Simulation summary

- tetragonal MgF2(100) on WS2 monolayer: r²SCAN+rVV10 (remark: an idealized interface; this method failed its lab check) ion-clamped inverse interfacial capacitance Ci⁻¹ 15.9 m²/F, interface contribution to EOT (frozen ions) 5.5 Å
- rhombohedral LaAlO3(10-14) (distorted by relaxation) on α-W(110): r²SCAN+rVV10 (remark: an idealized interface; this method failed its lab check) ion-clamped inverse interfacial capacitance Ci⁻¹ -0.7 m²/F, interface contribution to EOT (frozen ions) -0.3 Å
- Fm-3m MgO(100) on Fm-3m Pt(100): r²SCAN+rVV10 (remark: an idealized interface; this method failed its lab check) ion-clamped inverse interfacial capacitance Ci⁻¹ -1.7 m²/F, interface contribution to EOT (frozen ions) -0.6 Å
- hexagonal BeO(11-20) on face-centered cubic Ag(100): r²SCAN+rVV10 (remark: an idealized interface; this method failed its lab check) ion-clamped inverse interfacial capacitance Ci⁻¹ 3.6 m²/F, interface contribution to EOT (frozen ions) 1.2 Å
- cubic ZrO2(111) (distorted by relaxation) on hexagonal Ru(0001): r²SCAN+rVV10 (remark: an idealized interface; this method failed its lab check) ion-clamped inverse interfacial capacitance Ci⁻¹ -1.5 m²/F, interface contribution to EOT (frozen ions) -0.5 Å
- monoclinic Ta2O5(100) on hexagonal MoN(11-20): r²SCAN+rVV10 (remark: an idealized interface; this method failed its lab check) ion-clamped inverse interfacial capacitance Ci⁻¹ -0.3 m²/F, interface contribution to EOT (frozen ions) -0.1 Å
- monoclinic Nb2O5(100) on hexagonal WN(0001): r²SCAN+rVV10 (remark: an idealized interface; this method failed its lab check) ion-clamped inverse interfacial capacitance Ci⁻¹ -1.4 m²/F, interface contribution to EOT (frozen ions) -0.5 Å
- cubic CaF2(111) on fcc Au(111): r²SCAN+rVV10 (remark: an idealized interface; this method failed its lab check) ion-clamped inverse interfacial capacitance Ci⁻¹ 4.5 m²/F, interface contribution to EOT (frozen ions) 1.6 Å